Simulation summary

Compound, Space group, Case, Theory, Result
CoPtCu, I4mm, "(100) surface plane, d_slab = 10.6 Å", DFT (PBEsol), vacuum work function 4.82 eV
Nb2Rh3Zn, P4/mmm, "neutral niobium vacancy defect (Vac_{Nb}), 24-site supercell, all Δμ = 0 relative to the elemental phases", DFT (PBEsol), defect formation enthalpy ΔH_f 2.30 eV